DFT results

crystal  space group  theory  result
BiAsSe3  R3m, rhombohedral  vdW-DF-C09  G_H 27.13 GPa; E_Hill 67.23 GPa; c11 97.69 GPa; c12 26.73 GPa; c13 27.70 GPa
Hf5Zn  Cmmm  PET-OMat-S (machine-learned potential)  G_H 42.62 GPa; E_Hill 111.0 GPa; ν_H 0.303; longitudinal sound speed in the polycrystalline material 3.451 km/s; S-wave velocity of the polycrystalline material 1.835 km/s; elastic Debye temperature θ_D 221.5 K
Ag2CuAl2  R3m  EAM (force field)  G_H 33.59 GPa; E_Hill 91.03 GPa; c11 163.0 GPa; c12 85.47 GPa; c13 73.52 GPa; c33 153.4 GPa
ZrTa3Al2C2  P3m1  MACE-MPA-0 (machine-learned potential)  G_H 104.5 GPa; E_Hill 262.2 GPa; c11 323.1 GPa; c12 120.1 GPa; c13 108.3 GPa; c33 288.3 GPa
BiPt4Sb3Se4  Cm, monoclinic  PET-MAD-S 1.6 (machine-learned potential)  G_H 23.80 GPa; E_Hill 65.74 GPa; ω_max(Γ) of the simulation cell 200.4 cm^-1; ΔH_mix relative to PtSbSe (Pmn21) and PtBiSe (Pmn21) -0.297 meV atom⁻¹; ν_H 0.381; longitudinal sound speed in the polycrystalline material 3.516 km/s
intermetallic PtAuAg10  Cm, monoclinic  PET-OMAD-S (machine-learned potential)  G_H 42.71 GPa; E_Hill 115.3 GPa; ω_max(Γ) of the simulation cell 176.4 cm^-1; ΔH_mix relative to AuAg5 (Amm2) and PtAg5 (Amm2) -2.161 meV atom⁻¹; ν_H 0.350; longitudinal sound speed in the polycrystalline material 3.875 km/s
HfIr2In  I4/mmm  PET-MAD-S 1.6 (machine-learned potential)  G_H 102.7 GPa; E_Hill 264.0 GPa; c11 299.6 GPa; c12 139.0 GPa; c13 156.0 GPa; c33 359.5 GPa
Ru7Ge2Si5  P4/mmm, tetragonal  PET-OMat-S (machine-learned potential)  G_H 104.2 GPa; E_Hill 272.6 GPa; c11 464.5 GPa; c12 120.3 GPa; c13 129.7 GPa; c33 439.5 GPa